Calculated properties

reaction CHCHCHCC* + O* → CCHCHCC* + OH* on the Ir(100) surface
functional: harmonic transition-state theory on r2SCAN+rVV10//rev-vdW-DF2
remark: the same calculation in rev-vdW-DF2 missed its lab check on barriers; a lower minimum lies just before the saddle
log10 k_fwd (s⁻¹ per site, unit coverages) at 200 °C: 8.4
log10 k_fwd (s⁻¹ per site, unit coverages) at 300 °C: 9.2
log10 k_fwd (s⁻¹ per site, unit coverages) at 400 °C: 9.7

elementary step Al(Me-AMD)Cl* → AlCl* + Me-AMD* over the Al–Ru-terminated (110) surface of RuAl, Me-amd: N,N'-dimethylacetamidinate
functional: harmonic transition-state theory on rev-vdW-DF2
remark: this method missed its lab check on barriers
log10(k1/s⁻¹), forward step, T = 200 °C: 10.1
log10(k1/s⁻¹), forward step, T = 300 °C: 10.3
log10(k1/s⁻¹), forward step, T = 400 °C: 10.4
log10 of the reverse rate constant in s⁻¹ at 300 °C, per site at unit coverages: 11.1

reaction HCOOH* → HCO* + OH* on Mo(321) precovered with 1.2 PhEt per nm², 1.67 nm² cell, PhEt: ethylbenzene
functional: harmonic transition-state theory on rev-vdW-DF2
remark: this method missed its lab check on clean surfaces' barriers
log10(k1/s⁻¹), forward step, T = 200 °C: 10.6
log10(k1/s⁻¹), forward step, T = 300 °C: 11.0
log10(k1/s⁻¹), forward step, T = 400 °C: 11.3
log10 of the reverse rate constant in s⁻¹ at 300 °C, per site at unit coverages: -4.8

reaction Rh(CH2CHCH2)(CO)2* → Rh(CH2CHCH)(CO)2* + H* on Si-terminated MnP-type RhSi(011) (axes b < a < c) precovered with 7.6 I per nm², surface cell area 1.58 nm²
functional: harmonic transition-state theory on RPBE//rev-vdW-DF2
remark: an adsorbed state may be short-lived; the layer rearranges into a higher form than its reference, and a lower one may exist; only an estimate, as no saddle converged; may be too fast, as any rise to the separated fragments isn't counted; the reactant is unbound in this method, so this means little
log10(k1/s⁻¹), forward step, T = 200 °C: -39.7
log10(k1/s⁻¹), forward step, T = 300 °C: -31.1
log10(k1/s⁻¹), forward step, T = 400 °C: -25.1

reaction cyclo[CH(SiH2)CHCHCHCH]* → (Cp)* + SiH2* on Si/Ti-terminated Ti5Si3(0001)
functional: harmonic transition-state theory on optB88-vdW//rev-vdW-DF2
remark: the same calculation in rev-vdW-DF2 missed its lab check on barriers; the program warned about an electronic state
log10(k1/s⁻¹), forward step, T = 200 °C: 8.3
log10(k1/s⁻¹), forward step, T = 300 °C: 9.0
log10(k1/s⁻¹), forward step, T = 400 °C: 9.6
log10 of the reverse rate constant in s⁻¹ at 300 °C, per site at unit coverages: 0.9

H atom transfer from adsorbed CH3CH(CH3)NH to the Al-terminated Ni2Al3(10-11) surface, leaving CH3CH(CH3)N*
functional: harmonic transition-state theory on rev-vdW-DF2
remark: this method missed its lab check on barriers
log10(k1/s⁻¹), forward step, T = 200 °C: -1.1
log10(k1/s⁻¹), forward step, T = 300 °C: 1.4
log10(k1/s⁻¹), forward step, T = 400 °C: 3.2
log10 of the reverse rate constant in s⁻¹ at 300 °C, per site at unit coverages: -0.2

reaction Al(iPr-amd)(CH3)* → Al(iPr-amd)* + CH3* on Al-terminated NiAl(100), iPr-amd: N,N'-diisopropylacetamidinate
functional: harmonic transition-state theory on optB88-vdW//rev-vdW-DF2
remark: the same calculation in rev-vdW-DF2 missed its lab check on barriers; a much lower path may exist
log10(k1/s⁻¹), forward step, T = 200 °C: 2.2
log10(k1/s⁻¹), forward step, T = 300 °C: 4.5
log10(k1/s⁻¹), forward step, T = 400 °C: 6.1
log10 of the reverse rate constant in s⁻¹ at 300 °C, per site at unit coverages: 4.0

Si3H8* + I* → SiH3SiH2SiH2* + HI* at the Si-terminated (110) facet of Mo3Si with 5.9 I per nm² already preadsorbed, surface cell area 1.35 nm²
functional: harmonic transition-state theory on RPBE//rev-vdW-DF2
remark: it may split as it lands; the layer rearranges into a higher form than its reference, and a lower one may exist
log10 k_fwd (s⁻¹ per site, unit coverages) at 200 °C: -16.7
log10 k_fwd (s⁻¹ per site, unit coverages) at 300 °C: -11.9
log10 k_fwd (s⁻¹ per site, unit coverages) at 400 °C: -8.5

H2* → 2 H* on Al/Sc-terminated Al3Sc(111) with 8.6 CH3 per nm² preadsorbed, surface cell area 1.16 nm²
functional: harmonic transition-state theory on optB88-vdW//rev-vdW-DF2
remark: the same calculation in rev-vdW-DF2 missed its lab check on clean surfaces' barriers
log10(k1/s⁻¹), forward step, T = 200 °C: 3.7
log10(k1/s⁻¹), forward step, T = 300 °C: 4.7
log10(k1/s⁻¹), forward step, T = 400 °C: 5.4
log10 of the reverse rate constant in s⁻¹ at 300 °C, per site at unit coverages: 2.5
log10 γ (reaction probability per gas-phase collision with the surface, no blocking by the layer, 300 °C): -6.5

Al(C2H5)3I* → Al(C2H5)3* + I*, Al/Cu-terminated η2-CuAl(001), axes b < c < a
functional: harmonic transition-state theory on rev-vdW-DF2
remark: this method missed its lab check on barriers; only an estimate, as no saddle converged
log10(k1/s⁻¹), forward step, T = 200 °C: 7.9
log10(k1/s⁻¹), forward step, T = 300 °C: 8.9
log10(k1/s⁻¹), forward step, T = 400 °C: 9.5
log10 of the reverse rate constant in s⁻¹ at 300 °C, per site at unit coverages: 5.7

bond-breaking step CH3CH* → CH3* + CH* on the Mo/Si-terminated (110) slab of tetragonal MoSi2
functional: harmonic transition-state theory on optB88-vdW//rev-vdW-DF2
remark: the same calculation in rev-vdW-DF2 missed its lab check on barriers
log10(k1/s⁻¹), forward step, T = 200 °C: 3.7
log10(k1/s⁻¹), forward step, T = 300 °C: 5.3
log10(k1/s⁻¹), forward step, T = 400 °C: 6.5
log10 of the reverse rate constant in s⁻¹ at 300 °C, per site at unit coverages: 1.0

CH3CH2CH2* dissociation into CH3CHCH2* + H* on ScSi(010) (Sc/Si termination, c < a < b setting)
functional: harmonic transition-state theory on rev-vdW-DF2
remark: this method missed its lab check on barriers
log10(k1/s⁻¹), forward step, T = 200 °C: 6.3
log10(k1/s⁻¹), forward step, T = 300 °C: 7.6
log10(k1/s⁻¹), forward step, T = 400 °C: 8.6
log10 of the reverse rate constant in s⁻¹ at 300 °C, per site at unit coverages: 10.1

elementary step SiF2CH3* + * → CH3* + SiF2* on Pt(111)
functional: harmonic transition-state theory on RPBE//rev-vdW-DF2
log10(k1/s⁻¹), forward step, T = 200 °C: 5.1
log10(k1/s⁻¹), forward step, T = 300 °C: 6.4
log10(k1/s⁻¹), forward step, T = 400 °C: 7.3
log10 of the reverse rate constant in s⁻¹ at 300 °C, per site at unit coverages: 4.0

reaction Ru(C2H5)Cp(CO)2* + O* → Ru(C2H5)(CO)2* + cyclo[CH(O)CHCHCHCH]* on Ru(10-11)
functional: harmonic transition-state theory on r2SCAN+rVV10//rev-vdW-DF2
remark: the same calculation in rev-vdW-DF2 missed its lab check on barriers; the saddle is only one stage's, and another may be higher; the barrier may be far too high, as the path may not begin at the reactant's lowest pose; DFT didn't follow the whole path
log10 k_fwd (s⁻¹ per site, unit coverages) at 200 °C: -2.3
log10 k_fwd (s⁻¹ per site, unit coverages) at 300 °C: 0.3
log10 k_fwd (s⁻¹ per site, unit coverages) at 400 °C: 2.2
log10 of the reverse rate constant in s⁻¹ at 300 °C, per site at unit coverages: -2.9

reaction Rh(acac)(cod)* → Rh(CH3C(O)CHC(CH2)O)(cod)* + H* on Rh(111) precovered with 10.2 Si per nm², 1.57 nm² cell, acac: acetylacetonate, cod: 1,5-cyclooctadiene
functional: harmonic transition-state theory on RPBE//rev-vdW-DF2
remark: a bond is so stretched that an adsorbate may be little more than its pieces; an adsorbed state may be short-lived; may be too fast, as any rise to the separated fragments isn't counted
log10(k1/s⁻¹), forward step, T = 200 °C: 0.4
log10(k1/s⁻¹), forward step, T = 300 °C: 2.6
log10(k1/s⁻¹), forward step, T = 400 °C: 4.2

the reaction W(C6H6)* → W* + C6H6* on W(110)
functional: harmonic transition-state theory on rev-vdW-DF2
remark: this method missed its lab check on barriers; an adsorbate's ring lies on the surface, and has nearly left its metal
log10(k1/s⁻¹), forward step, T = 200 °C: 8.0
log10(k1/s⁻¹), forward step, T = 300 °C: 8.9
log10(k1/s⁻¹), forward step, T = 400 °C: 9.5